Calculated properties

Within PET-OMAD-S (machine-learned potential), the V_Be^0 defect (10-fold site) in Be12Nb [#139] (in the niobium-rich limit, using a cell of 52 atoms) is found to have a defect formation energy of 1.5 eV.
Within r2SCAN, a neutral Se vacancy (site 2 of 2) in a sheet of Zr3S2Se4 (27-atom cell, from the pure elements) (remark: doubtful) is found to have a defect formation energy of 3.2 eV.
The P_Ga^0 defect (next to 4 P) in Ga6P4SbAs [#21] (relative to the pure elements, supercell of 48 atoms) was studied in PBEsol, where its defect formation energy equals 2.5 eV.
The Pb_Cd^0 defect (site 4 of 5) in PbCd5S3Te3 [#8] (relative to the pure elements, supercell of 36 atoms) was studied in PBEsol, where its defect formation energy equals 0.6 eV.
The Ge_Hf^0 defect in hafnium germanate [#18] (relative to the pure elements, supercell of 24 atoms) was studied in HSE06 (remark: doubtful: it includes the strain energy of another functional's geometry), where its defect formation energy equals 6.2 eV.
A neutral Sn vacancy in Pd5Sn [R32] (24-atom cell, Sn-rich) was studied in r2SCAN, where its defect formation energy equals 3.5 eV.
Within PBEsol, a neutral Ca-on-Pd antisite in Ca2RhPd [Fm-3m] (32-atom cell, from the pure elements) is found to have a defect formation energy of 1.3 eV.
The In_Ga^0 defect in ordered In0.25Ga0.5Al0.25As [#12] (relative to the pure elements, supercell of 32 atoms) was studied in LDA (remark: doubtful: it includes the strain energy of another functional's geometry), where its defect formation energy equals 0.0 eV.
Within LDA, a neutral Sc-on-In antisite (site 1 of 2) in ScInAlN3 [P3m1] (36-atom cell, from the pure elements) (remark: doubtful: it includes the strain energy of another functional's geometry) is found to have a defect formation energy of -3.7 eV.
A neutral Mo vacancy in MoSn5 [I4/mcm] (24-atom cell, Mo-rich) was studied in PBEsol (remark: doubtful), where its defect formation energy equals 1.2 eV.
A neutral Sb-on-As antisite in InGaAsSb [Pmn21] (32-atom cell, from the pure elements) was studied in BEEF-vdW (remark: doubtful: it includes the strain energy of another functional's geometry), where its defect formation energy equals 0.5 eV.
A neutral Cl vacancy (site 3 of 3) in TiCl3 [C2/c] (32-atom cell, Ti-rich) was studied in rVV10, where its defect formation energy equals 0.9 eV.